Computed values

We ran DFT-PBEsol on monoclinic ordered Cd₁.₅Zn₀.₅CuO₃ (C2) and found that its average distance from the Cu site to its 4 nearest neighbors is 1.956 Å.
We ran DFT-HSE06 on monoclinic ordered Cs₀.₅Rb₀.₅CuBr₀.₅Cl₁.₅ (Cm) and found that its average distance from the Cu site to its 4 nearest neighbors is 2.419 Å.